TaNb₂Re₃ (Cmmm, No. 65) | r²SCAN | formation energy: -0.41 eV atom⁻¹
Mn₃V₃O₈ (P2/c, No. 13) | r²SCAN | magnetic moment per atom: 0.00 Bohr magnetons per atom
cubic sodium magnesium fluoride | r²SCAN | density: 2.95 g/cm^3 | energy relative to the most stable decomposition products: 50 meV per atom | cohesive energy E_c: 4.55 eV atom⁻¹; vs measured: NaMgF3 (neighborite, Pnma): density = 3.03 g/cm³
Ta₃Ge (P4₂/n, No. 86), (110) surface | r²SCAN | work function Φ: 3.74 eV
Zr₂InC (R-3m, No. 166) | r²SCAN | magnetic moment per atom: 0.00 Bohr magnetons per atom
ZnBeO₂ (Pna2₁, No. 33) | r²SCAN | density: 4.89 g/cm^3 | energy relative to the most stable decomposition products: 27 meV per atom | cohesive energy E_c: 4.99 eV atom⁻¹
AgAuSc₂O₄ (Pmmn, No. 59) | HSE | computed minimum vertical gap between the valence and conduction bands: 3.40 eV | computed band gap including spin-orbit coupling: 3.03 eV
diopside (calcium magnesium metasilicate) (C2/c, No. 15) | HSE | computed band-gap energy: 7.03 eV